## interstitial N2 molecule in a-InGaZnO of composition In:Ga:Zn = 2:3:1, mean over sites beside voids
HSE06 (relaxed in HSE06) results
remark: a learned potential made the glass; not checked against measurements; a lower hop is often missed; one hop doesn't show how mobile it is
lowest single-hop diffusion barrier for N2 (q = 0): 2.12 eV

## a-In-W-O (In:W = 5:1) containing an H_i defect, mean over sites
HSE06 hybrid DFT results
remark: a learned potential made the glass; not checked against measurements; in r2SCAN it would probably ionise first at some sites
lowest saddle-point energy relative to the metal-bound H state for a single hop to a hydroxyl, q = -1: 1.00 eV
Ea,min of a single metal-to-metal H hop, q = -1: 0.65 eV

## O interstitial in 1:1:2 (In:Ga:Zn) amorphous In-Ga-Zn oxide, mean over sites
HSE06 (relaxed in HSE06) results
remark: a learned potential made the glass; not checked against measurements; it may sooner change its charge at some sites; a lower hop is often missed
lowest single-hop barrier (charge -2, the spare oxide ion moves on): 0.90 eV

## a-In-Zn-O (In:Zn = 5:1) containing an F_i defect, mean over sites
DD-PBE0 results
remark: a learned potential made the glass; not checked against measurements; a lower hop is often missed; one hop doesn't show how mobile it is
lowest barrier to a single site-to-site hop of F, q = -1: 0.99 eV

## low-density amorphous InGaZnO4 (5.24 g/cm³) with one O atom replaced by Cl, mean over sites
HSE06 hybrid DFT results
remark: a learned potential made the glass; not checked against measurements; only 4 of 8 sites gave a value; a lower hop is often missed; one hop doesn't show how mobile it is; the sites that gave a value needn't be typical
lowest barrier to a single site-to-site hop of Cl, q = +1: 1.49 eV

## N2 as a molecular interstitial in an amorphous oxide with cation composition In:Ga = 1:5, mean over sites beside voids
r2SCAN meta-GGA results
remark: a learned potential made the glass; not checked against measurements; a lower hop is often missed; one hop doesn't show how mobile it is
lowest single-hop diffusion barrier for N2 (q = 0): 1.97 eV

## oxygen vacancy in amorphous Sn–Zn–O (Sn:Zn = 2:1), mean over sites
HSE06 (relaxed in HSE06) results
remark: a learned potential made the glass; not checked against measurements
lowest one-hop vacancy diffusion barrier, q = +2: 0.70 eV

## a-In-Ta-O (In:Ta = 5:1) containing an H_i defect, mean over 3 sites with 1 In + 1 Ta around the hydroxyl's O
HSE06 hybrid DFT results
remark: a learned potential made the glass; not checked against measurements
lowest single-hop barrier, charge +1, proton hopping to another O: 0.59 eV